Simulation summary

Crystal, Space group, System, Theory, Remark, Result
amorphous WO3 with 4.1 OH per nm² (a model of tungsten's native oxide) versus amorphous SiO2 with 4.1 OH per nm², -, "initial uptake of tricarbonyl(trimethylenemethane)ruthenium after the inhibitor butylphosphonic acid (100 Pa; a layer with a one-molecule gap in each cell wherever it stays), precursor at 10 Pa", transition-state theory on r2SCAN+rVV10 (no better than guessing on published processes), "this method missed its lab check on sticking probabilities; first steps on ideal surfaces, not a film's selectivity; one patch of a glass that a learned potential made; the reference surface relaxed to a lower form; the slab has a lower form; this approach missed its lab check on selectivity; uptake on SiO2 may be too high; uptake on oxidised W is rough", log10 of the uptake rate on oxidised W over that on SiO2 (150 °C) 15.4
an adlayer of atomic H on Si-terminated HfSi(210) (axes b < c < a), -, 1.07 nm² cell, rev-vdW-DF2, not checked against measurements, "mean formation energy per adsorbate (16.8 per nm², against H2(g)) -0.12 eV; mean formation energy per adsorbate (20.6 per nm², against H2(g)) -0.06 eV"
As2Se3, C2/m, Ru_i defect, r2SCAN+rVV10 with HSE06 band edges, a lower state may be missing; a further charge may be stable; this method missed its lab check, lowest stable charge 0.00 e
the gas-phase reaction CoCp(cod) → CoCp + cod, -, "cod: 1,5-cyclooctadiene", CCSD(T)//PBE0-D3(BJ), not checked against measurements; the program warned about an electronic state, bond dissociation enthalpy at 298 K 340.7 kJ/mol
reaction HCl* → Cl* + H* on Al-terminated θ-CuAl2(001) precovered with 5.5 Cl per nm², -, surface cell area 1.46 nm², harmonic transition-state theory on r2SCAN+rVV10//rev-vdW-DF2, the same calculation in rev-vdW-DF2 missed its lab check on clean surfaces' barriers, "log10 of the backward rate constant in s⁻¹ (300 °C, per site at unit coverages) 0.1"
RhSi, P213, "freestanding [110]-oriented nanowire, 1.16 nm in diameter,, periodic Rh27Si27 cell of 54 atoms, current parallel to the wire, at 300 K", PBEsol on rescaled r2SCAN geometries, not checked against measurements, ballistic conductance 2.43 G₀; ballistic conductance per cross-sectional area 0.180 ×10¹⁵ S/m²; ratio to the bulk's ballistic conductance per area 1.79; ratio to the bulk's conductivity (at the same constant relaxation time) 0.817
O dangling bond (backed by one Si) near the interface of SiO2 on Si(001) under 1.5% biaxial tension, -, "z = 5.4 Å into amorphous SiO2, with z = 0 at interface 1", r²SCAN, one site in one model; shallow levels aren't counted, stable charge across the gap of Si -1 e
gaseous SnMeBr, -, name: bromo(methyl)tin, ωB97M-V without VV10//ωB97X-D3(BJ), -, dipole moment 2.86 D
bare (0001) face of ruthenium, -, "reaction [C2H3O2]* + Ru(PhEt)(Et-chd) → [C2H3O2]Ru(PhEt)* + Et-chd (Ru(PhEt)(Et-chd) = (1-ethyl-1,4-cyclohexadiene)(ethylbenzene)ruthenium) at a full inhibitor layer of acetic acid (bound by AcOH → C2H3O2* + ½ H2; 7.6 per nm²), 1.57 nm² supercell", rev-vdW-DF2//r2SCAN+rVV10, "not checked against measurements; a higher saddle may lie on the way; from a constrained structure, not a true saddle", transition-state energy (relative to the separated reactants) 3.13 eV; activation barrier (from the adsorbed state) 3.58 eV
amorphous Ga-Zn mixed oxide with a molar Ga-to-Zn ratio of 1:2, -, "Ga atom (with a share of the trapped electrons; neighbours O at 1.92, 1.92 and 1.97 Å; nearest metal Zn at 2.57 Å; 1.65 Å from the defect) at an O vacancy (charge 0; the missing O was bonded to 1 Ga and 3 Zn; nearest metals Zn at 1.5 Å, Ga at 1.7 Å, Zn at 2.0 Å, Zn at 3.1 Å and Zn at 3.2 Å)", LAK ΔSCF on r2SCAN geometries, not checked against measurements; a learned potential made the glass, core-level Ga 2p binding-energy shift (relative to its element's mean in the defect-free film) -0.49 eV
gas-phase reaction Si3H8 → Si2H6 + SiH2, -, -, CCSD(T)//ωB97M-V, the same calculation in ωB97M-V missed its lab check on main-group barriers; the saddle lies below the separated products, activation enthalpy at 298 K (one step) 176.4 kJ/mol
gas-phase dissociative ionization e⁻ + HfH(NMe2) → Hf(NMe2)⁺ + H + 2 e⁻, -, -, ωB97M-V//ωB97X-D3(BJ), not checked against measurements; the spin-orbit correction may lower a closed shell slightly too much, thermochemical threshold energy at 0 K 8.80 eV
bare (110) face of molybdenum, -, "MoCl5 adsorbed on a full inhibitor layer of butylamine (bound by BuNH2 → C4H10N* + ½ H2; 5.9 per nm²), 1.54 nm² supercell", optB88-vdW//r2SCAN+rVV10, "not checked against measurements; it binds more strongly between the inhibitors; the adsorbed precursor is ionized, so this holds only at about one per cell", molecular adsorption energy (negative if bound) -1.56 eV
a free-standing (210) film of 16 cation layers cut from rock salt (Fm-3m) MgO, -, "2×1 cell, with 2 H2O taken up on each face per 39 Å² cell", LDA on r2SCAN+rVV10 geometries, not checked against measurements, energy relative to the bulk rock salt (Fm-3m) phase and free H2O at 0 K 23.4 meV per cation
dissociative electron attachment to gas-phase SnH3(NCO) yielding H⁻ and SnH2(NCO), -, -, ωB97M-V//ωB97X-D3(BJ), not checked against measurements, thermochemical threshold energy at 0 K 2.39 eV
reactant complex of the gas-phase abstraction Ir(MeCp)(cod) + CH3 → Ir(cyclo[C(CH2)CHCHCHCH])(cod) + CH4, -, "doublet; cod: 1,5-cyclooctadiene", ωB97X-D3(BJ), -, entropy at 298 K and 1 bar relative to the separated reactants -109.1 J/(mol K); total Hirshfeld charge on the first reactant's atoms 0.00 e; net spin population on the first reactant's atoms 0.03
the reaction CpH* → (Cp)* + H* on Si-terminated PtSi(011) (axes b < a < c), -, -, RPBE//rev-vdW-DF2, not checked against measurements, reaction energy (each species adsorbed separately) 0.28 eV
"polar orthorhombic (Pca2_1) Hf0.5Zr0.5O2, Y on 3.12% of cation sites, Gd on 3.12% of cation sites, compensating O vacancies on 1.56% of O sites", -, "σ = 0, Hf15Zr15YGdO63 SQS (one configuration), homogeneous P reversal through P4_2/nmc", GGA-PBEsol, the same calculation in r2SCAN+rVV10 missed its lab check; real films switch at far lower fields, intrinsic coercive field from the path's steepest slope (forward) 10.6 MV/cm; intrinsic coercive field from the path's steepest slope (backward) 8.2 MV/cm
AlMo3, Pm-3n, "isolated 0.75 nm thick (111) slab, 11-layer slab, Al-terminated on both sides", RPBE on rescaled r2SCAN geometries, this method missed its lab check on elements' work functions, work function 4.04 eV
low-density non-crystalline InGaZnO4 (mass density 4.75 g/cm³), -, "O atom (bonded to 2 In and 1 Ga; to 3 In and 1 Ga without the defect; 3.04 Å from the defect) at an O vacancy (charge 0; the missing O was bonded to 2 In, 1 Ga and 1 Zn; nearest metals Ga at 2.0 Å, Zn at 2.5 Å, In at 2.6 Å, In at 2.9 Å and Zn at 3.3 Å)", HSE06 on r2SCAN geometries, such values missed their lab check; a learned potential made the glass, quadrupole coupling C_Q of ¹⁷O 5.69 MHz
"12.5 cat% Al-doped t-HfO2 (P42/nmc) with charge-compensating vacancies on 3.12% of the oxygen sites and dopants filling, one after another, neighboring cation layers normal to the polar-phase b axis", -, "no applied stress or strain, modeled with a Hf28Al4O62 cell", r²SCAN, "the same calculation in r2SCAN+rVV10 missed its lab check; the tetragonal cell is distorted, and is tetragonal only on average", mean static permittivity (at fixed strain) 32.4; lowest principal static permittivity (at fixed strain) 23.4; middle principal static permittivity (at fixed strain) 34.3; highest principal static permittivity (at fixed strain) 39.5
gas-phase dissociative ionization e⁻ + Sn(tBu)(NMe2)3 → Sn(NMe2)3 + tBu⁺ + 2 e⁻, -, -, B2GP-PLYP-D3(BJ)//ωB97X-D3(BJ), not checked against measurements, thermochemical threshold energy at 0 K 8.95 eV
a stack of pseudomorphic Si0.5Ge0.5 on Si(001), -, interface 1, r²SCAN, the same calculation in HSE06 missed its lab check, valence band offset (VBM of Si0.5Ge0.5 less that of Si) 0.48 eV
polar orthorhombic (Pca21) ZrO2 with Bi on 12.5% of the cation sites and compensating vacancies on 3.12% of the O sites, -, "at zero stress, single quasirandom Zr28Bi4O62 supercell without domain walls, tensor axes: 1 long axis, 3 along P (P = 0 in fluorite)", DFT-LDA, "not checked against measurements; uncertain, as one strain is very soft", piezoelectric constant d33 -4.0 pm/V; piezoelectric constant d31 -0.7 pm/V; piezoelectric constant d32 -4.0 pm/V; piezoelectric constant d15 -4.0 pm/V; piezoelectric constant d24 10.4 pm/V